DFT results

Compound  Symmetry  Method  B<sub>0</sub> [GPa]
Pr7O8Te2  R-3m  r2SCAN+D4  108
orthorhombic Ba<sub>2</sub>Cu<sub>2</sub>Pt  Immm  r2SCAN  47
rhombohedral Ni<sub>2</sub>Pd<sub>4</sub>Sb<sub>2</sub>Zn<sub>5</sub>  R-3m  r2SCAN  57
cubic Ba<sub>4</sub>O<sub>12</sub>Sc<sub>3</sub>Tc  Im-3m  r2SCAN  138
orthorhombic AlCuMn<sub>2</sub>O<sub>6</sub>  Ibca  r2SCAN+U  202
triclinic Ag<sub>23</sub>F<sub>48</sub>InKNi<sub>7</sub>  P-1  r2SCAN+U  68
orthorhombic Fe<sub>3</sub>NiP<sub>3</sub>  Pnma  r2SCAN  162
Ir6ZnGa4Al  Immm  r2SCAN  249
Ta4HgTe2  I4/mmm  r2SCAN  51
rhombohedral Nb<sub>2</sub>S<sub>4</sub>Sn  R-3m  r2SCAN+rVV10  60
cubic AgO<sub>4</sub>Pt<sub>3</sub>  Pm-3n  r2SCAN  224
ReOs2Ir  Cmcm  r2SCAN  415
trigonal Ba<sub>2</sub>NiO<sub>6</sub>Pt  P-3  r2SCAN+U  84
NiPt2Ag2  R-3m  r2SCAN+rVV10  181
monoclinic HLiO<sub>4</sub>SiZn  P2<sub>1</sub>  r2SCAN+D4  96
cubic Cu<sub>7</sub>P<sub>4</sub>Ta  P-43m  r2SCAN  132
cubic AuGaZn  F-43m  r2SCAN  98
monoclinic FeK<sub>8</sub>S<sub>16</sub>Sb<sub>7</sub>  C2  r2SCAN+rVV10  20
Rb3Ba4Ca8Si5As2  P4/mmm  r2SCAN+rVV10  20
GaAl3Te6  P1  r2SCAN  26
pyrochlore Lu2Ge2O7  Fd-3m  r2SCAN+rVV10  231
tetragonal Ir<sub>2</sub>MnW  P4/mmm  r2SCAN  250
TiTaVCo3Ge2Bi  Cm  r2SCAN  171
tetragonal Ga<sub>10</sub>PdTi<sub>4</sub>Zn  P4/mmm  r2SCAN  120